crystal & symmetry & case & theory & remark & result \\
\hline
cobalt disilicide & Fm-3m, No. 225 & K_{Co}, chemical potentials bounded by the elemental phases or spontaneous vacancy formation, competing compounds not considered & optB86b-vdW on r²SCAN geometries & not checked against measurements & defect formation energy of dissolved K, Co-rich chemical potentials, bulk K reference 6.55 eV; defect formation energy of dissolved K, Si-rich chemical potentials, bulk K reference 5.21 eV \\
hexagonal lanthanum(III) oxide & - & V_{O}–Al_{La} center, charge +1, spin 1/2, on the O site with 6 La at a mean 2.73 Å, about Cs symmetry, nucleus: La with 7 O at 2.38 to 2.70 Å, 6.15 Å from the atom with the most spin & PBEsol on HSE06 geometries & - & spin density integrated over the atom's Voronoi cell 0.002 electrons \\
a-Ga-Zn-O (cation ratio Ga:Zn = 5:1) & - & O atom (bonded to 3 Ga; 3.18 Å from the defect) at interstitial H (charge +1; as a hydroxyl; nearest metals Ga at 2.4 Å, Ga at 2.5 Å, Ga at 2.9 Å, Ga at 3.1 Å and Zn at 3.3 Å) & HSE06 on r²SCAN geometries & such values missed their lab check; a learned potential made the glass & ¹⁷O C_Q 4.61 MHz \\
germanium substituting for gallium near the interface of amorphous HfO2 on amorphous InGa3Zn2O8 & - & d = 0.6 Å from interface 2 into a-InGa3Zn2O8, local coordination 4 × O & hybrid DFT (HSE06) & one site in one model & net magnetic moment (spin only) in charge state +1 0.00 μB; shortest interatomic distance from the Ge atom to a bonded neighbour, O, charge state +1 1.711 Å; Q(Ge) from IAO analysis, charge state +1 1.58 e \\
alpha-Al2O3 & R-3c & interstitial Co, charge +1, 2 unpaired electrons, no free-carrier scattering, 1e20 defects/cm³ & HSE06 (partly with r²SCAN force constants) + T-matrix and Boltzmann transport & the same calculation in r2SCAN missed its lab check on dopants that give free carriers; the defect's scattering is probably a little low; leaves out scattering by the defect's spin or reorientation & lattice thermal conductivity perpendicular to the c axis at room temperature 28.3 W/mK; c-axis lattice thermal conductivity κ_L at room temperature 29.9 W/mK \\
HCOOH* → CHOH* + O* on Ru(0001) precovered with 2.0 CH2CHCHCH2/nm² & - & supercell area of 1.02 nm² & RPBE//rev-vdW-DF2 & an adsorbed state may be short-lived & reverse activation barrier from the separately adsorbed products 0.97 eV \\
B diffusion along the coincidence interface of Rh(111) with bcc Ta(110) & - & commensurate 6:5 supercell, rotated 19.5°, with Ta strained -0.4%/-2.4% & DFT (r2SCAN) & this method missed its lab check; an idealized interface & activation energy for migration of interstitial B along [-101] 1.68 eV; activation energy for migration of interstitial B along [1-21] 1.74 eV \\
substitutional nitrogen (N_O) with additional hydrogen near the a-HfO2/a-In2O3 heterointerface & - & at a depth of 0.6 Å in amorphous In2O3 from interface 1 & TASK & one site in one model; a metastable level in HSE06; the glass itself may hold the carrier; the passivant doesn't stay bonded at the defect; its depth differs with its charge; the same calculation in HSE06 missed its lab check & thermodynamic transition level ε(+1/0) relative to the valence band maximum of amorphous In2O3 0.63 eV \\
diamond cubic elemental silicon & - & Cl_{Si}, charge 0, spin 1/2, about C1 symmetry, nucleus: Si with 3 Si at 2.31 to 2.32 Å, with the most spin & DD-PBE0 on HSE06 geometries & may be spin-contaminated; the isotropic part lacks core polarization & Si-29 contact hyperfine constant -180 MHz; A_dip(²⁹Si) (A∥ = A_iso + 2A_dip) -46.9 MHz \\
S-covered Rh(100) at a coverage of 3.5 S atoms/nm², starting from the clean surface & - & 1.15 nm² supercell & r²SCAN+rVV10 & its electronic state is in doubt & number of back bonds broken in the simulation cell 0 \\
reaction Mo((CH3)3CN)2Cl2* → Mo(CH3C(CH2)(CH3)N)((CH3)3CN)Cl2* + H* on Mo(110) precovered with 3.4 C2H5 per nm² & - & supercell area of 1.75 nm² & RPBE//rev-vdW-DF2 & it may split as it lands & transition-state energy relative to the adsorbed reactant 1.41 eV \\
Al(iPr-amd)(C2H5)* → Al(C2H5)* + iPr-amd* on Ni2Al3(10-11) (Al-terminated) & - & iPr-amd: N,N'-diisopropylacetamidinate & rev-vdW-DF2 & - & d(Al–N) at the transition state for the bond being cleaved 2.73 Å; transition-state imaginary-mode wavenumber with immobile slab atoms, sign dropped 57 1/cm; q_ads(TS), net Bader charge -1.27 e; ZPE correction to the forward barrier 0.00 eV \\
(101) surface of α-cristobalite SiO2 with 4.9 Q³ silanols/nm² & - & band of the O-H stretch of hydrogen-bonded OH bonded to Si (the higher in wavenumber of 2 such; one mode per cell) at the reacting site after the step Hf-O-H* + ZnEt2 → Hf-O-ZnEt* + C2H6 (earlier: HfCl4 binds at O-H and loses Cl as HCl, then H2O replaces the grafted group's Cl with OH, releasing HCl (three times)), 1.6 nm² surface cell & r²SCAN+rVV10 & such values missed their lab check in r2SCAN+rVV10; the product may have lower forms; rough for a hydrogen-bonded group & anharmonic vibrational frequency in the Morse approximation 3256 1/cm \\
uncovered (110) face of tungsten & - & C atom (in CH3; bonded to 3 H, and to 3 W of the surface) of the adsorbed product of the step GaMe3 → GaMe2* + Me*, at a coverage of 0.88/nm² & RPBE ΔSCF on r²SCAN+rVV10 geometries & not checked against measurements; the product may have lower forms & ΔBE(C 1s) vs. C bonded to 3 H and Ga in GaMe3(g) (adsorbate-free surface work function added) -0.36 eV \\
amorphous multicomponent oxide with In, Ga and Zn cations in a mole ratio of 2:1:3 & - & Zn atom (bonded to 4 O; 2.45 Å from the defect) at interstitial H (charge -1; as a hydroxyl; nearest metals Zn at 2.4 Å, Zn at 2.5 Å, Ga at 2.5 Å, In at 2.8 Å and Ga at 3.0 Å) & LAK on r²SCAN geometries & such values missed their lab check; a learned potential made the glass; metals trap two of the electrons, and in HSE06 such forms are almost never as stable as charge +1; includes a lasting rearrangement of the glass & nuclear quadrupole coupling constant C_Q of ⁶⁷Zn 37.2 MHz \\
monoclinic hafnium dioxide & P21/c, No. 14 & N_{i}–Ta_{Hf} center, charge +1, spin 1/2, about C1 symmetry, nucleus: O with 1 N at 1.34 Å, 1 Ta at 2.03 Å and 2 Hf at 2.53 to 2.73 Å, part of the defect, 1.34 Å from the atom with the most spin & hybrid DFT (HSE06) & this charge is never the stable one & ¹⁷O principal hyperfine coupling constant (smallest in magnitude) 26.6 MHz; oxygen-17 hyperfine interaction tensor eigenvalue with the middle absolute value 31.9 MHz; ¹⁷O principal hyperfine coupling constant (largest in magnitude) -158 MHz; core-polarization contribution to the ¹⁷O isotropic hyperfine coupling constant 53.2 MHz \\
gas-phase reaction MoH2Cp2 + Si(OH)(NH2)3 → MoH2(OSi(NH2)3)Cp + CpH & - & second reactant: a molecular model of a silanol on nitride; surface modeled: silicon nitride & transition-state theory with Eckart tunneling on ωB97M-V//ωB97X-D3(BJ) & not checked against measurements; another of the model's groups binds in the highest saddle, which may lie too low; part of the path wasn't followed, so the barrier may be higher & log10(k_∞/cm³ molecule⁻¹ s⁻¹) at 100 °C -37.6; log10(k_∞/cm³ molecule⁻¹ s⁻¹) at 200 °C -33.1; log10(k_∞/cm³ molecule⁻¹ s⁻¹) at 300 °C -30.2; log10(k_∞/cm³ molecule⁻¹ s⁻¹) at 400 °C -28.1 \\
vanadium aluminium carbide & P63/mmc, No. 194 & vacancy-assisted Hf migration, on the Al sublattice, in a pair with one Al vacancy & PBEsol on r²SCAN geometries & the same calculation in r2SCAN missed its lab check; diffusion in real samples may be far faster & equilibrium-vacancy diffusion activation energy with μ_Al set to bulk Al 3.81 eV \\
4H-carborundum & - & V_{Si}–S_{C} center, 4H polytype, charge 0, spin 1, on the hexagonal site of C and the hexagonal site of Si, about Cs symmetry, nucleus: Si with 4 C at 1.82 to 1.92 Å, 3.69 Å from the atom with the most spin, mean of 2 alike & r²SCAN on HSE06 geometries & - & spin density integrated over the atom's Voronoi cell 0.006 electrons \\
wurtzite gallium mononitride & P63mc, No. 186 & N_{i}–Sc_{Ga} center, charge -1, C1 symmetry, local vibrational mode: the highest of 5, an asymmetric N-N-Ga stretch & PBEsol at r²SCAN's lattice & the structure may be metastable in r2SCAN & wave number within the harmonic approximation 1102 1/cm \\
c-boron nitride & - & Si_{B}–O_{N} center, charge +1, spin 1/2, about Cs symmetry, nucleus: B with 4 N at 1.53 to 1.57 Å, 2.51 Å from the atom with the most spin, mean of 2 alike & hybrid DFT (HSE06) & this charge is never the stable one; in a test radical the isotropic part was over 25% off the all-electron value & isotropic hyperfine parameter a for ¹¹B 11.4 MHz; axial part b of the boron-11 hyperfine tensor (where A∥ = a + 2b) 0.95 MHz \\
surface reaction CCCH2CHC(O)O(ads) + O(ads) → CCCH2CC(O)O(ads) + OH(ads) on Ir(100) & - & - & harmonic transition-state theory on r²SCAN+rVV10//rev-vdW-DF2 & the same calculation in rev-vdW-DF2 missed its lab check on barriers & log₁₀(k_1/s⁻¹), forward step, per site with θ = 1 for each adsorbed reactant, T = 200 °C -0.2; log₁₀(k_1/s⁻¹), forward step, per site with θ = 1 for each adsorbed reactant, T = 300 °C 2.2; log₁₀(k_1/s⁻¹), forward step, per site with θ = 1 for each adsorbed reactant, T = 400 °C 3.9; log10 of the backward rate constant in site⁻¹ s⁻¹ at 300 °C and unit coverages -0.8 \\
amorphous multicomponent oxide with In, Ga and Zn cations in a mole ratio of 2:3:1 & - & O atom (bonded to 2 In and 1 Ga; 3.60 Å from the defect) at an O vacancy holding two H (charge 0; as two H on metals; the missing O was bonded to 2 In and 1 Ga; nearest metals Ga at 1.8 Å, In at 2.1 Å, In at 2.5 Å, Ga at 3.0 Å and Zn at 3.0 Å) & DFT (r2SCAN) & not checked against measurements; a learned potential made the glass; with the core hole its sign may differ & initial-state oxygen 1s core-electron binding energy minus its mean value in the film without defects 0.06 eV; initial-state ΔBE(O 1s) vs. the same atom without the defect 0.25 eV \\
Zn on In's site beside a vacancy of Se in free-standing monolayer InSe & - & - & r²SCAN+rVV10 with spin–orbit coupling & such values missed their lab check & transition level ε(+/0) measured from the VBM 0.56 eV; transition level ε(+/0) measured down from the CBM 1.48 eV; ε(+1/0) − E_vac -5.68 eV; transition level ε(0/-) measured from the VBM 1.03 eV; transition level ε(0/-) measured down from the CBM 1.02 eV; ε(0/-1) − E_vac -5.21 eV \\